{"compound": "(010)-oriented Pb3SeTe2 surface", "space_group": "Pmmn", "system": "9.5 Å film", "method": "HSE12", "theoretical minimum direct band gap [eV]": 1.495}
{"compound": "AgPd11Cu4B2", "space_group": "P4/mmm", "system": "middle pair", "method": "r²SCAN+rVV10", "density of states N(E) averaged over approximately EF ± 0.4 eV [states/eV per atom]": 0.444}
{"compound": "BaBi2O6", "space_group": "Fddd", "system": "W substituting for Bi, 1 in 8", "method": "WC", "remark": "doubtful: it includes the strain energy of another functional's geometry", "substitutional energy [eV]": -5.22}
{"compound": "AgAuCl4", "system": "Pb substituting for Ag in a sheet, 1 in 6", "method": "GAM", "workfunction [eV]": 5.98}
{"compound": "(100)-oriented Sc2Cu2Zn surface", "space_group": "P4/mbm", "system": "3.5 Å film", "method": "r2SCAN", "mean NN distance [angstrom]": 2.590, "distance between the top and bottom atomic planes of the slab [angstrom]": 1.973, "minimum atomic pair distance r_min [angstrom]": 2.579}
{"compound": "(010)-oriented Ag2PdO2 surface", "space_group": "Immm", "system": "4.5 Å film", "method": "r2SCAN", "theoretical VBM–CBM gap [eV]": 0.00}
{"compound": "SnPtO4", "space_group": "I41md", "system": "(110) surface, 11.6 Å film", "method": "LDA", "remark": "doubtful: it includes the strain energy of another functional's geometry", "surface energy σ [J/m^2]": 1.90}
{"compound": "NbRu3Co2Al4", "space_group": "P4mm", "method": "PBEsol", "atomic volume [Å³ per atom]": 13.1}
{"compound": "Cd9Hg6Te2Se13", "space_group": "Cm", "system": "close pair", "method": "MS0", "remark": "doubtful: it includes the strain energy of another functional's geometry", "energy of the pair relative to the two isolated defects [eV]": -0.107}
{"compound": "ZrTi5Pt4Ni2", "space_group": "Pm", "method": "MACE-MPA-0 (machine-learned potential)", "remark": "doubtful: the cell and its end members may not have kept one structure", "Ti3Pt2Ni–Zr3Pt2Ni mixing energy (P21/m endmembers as reference) [meV atom⁻¹]": 9.19}
{"compound": "Ti8AgPdZn2", "space_group": "I4/mmm", "method": "WC", "density of states N(E) averaged over approximately EF ± 0.4 eV [states/eV per atom]": 0.786}
{"compound": "(010)-oriented U2SbAsSe2 surface", "space_group": "P2_1/m", "system": "4.0 Å film", "method": "LDA", "density of states N(E) averaged over approximately EF ± 0.2 eV [states/eV per atom]": 2.758, "spin polarisation near the Fermi level [%]": 99.73, "maximum spin magnetic moment on a single atom [Bohr magnetons]": 2.243}
{"compound": "La2Rh4AuAs3", "space_group": "P-4m2", "method": "r²SCAN+SOC", "density of states N(E) averaged over approximately EF ± 0.4 eV [states/eV per atom]": 0.557}
{"compound": "InAlS2", "space_group": "P-1", "method": "HSE06", "E_f [eV per atom]": -0.89}
{"compound": "Hf2ZrN", "space_group": "Cmmm", "method": "N12", "density of states N(E) averaged over approximately EF ± 0.4 eV [states/eV per atom]": 0.530}
{"compound": "Cu2Si", "space_group": "P-62m", "system": "(10-10) surface, 4.0 Å film", "method": "HISS", "remark": "doubtful: it includes the strain energy of another functional's geometry", "surface energy σ [J/m^2]": 1.20}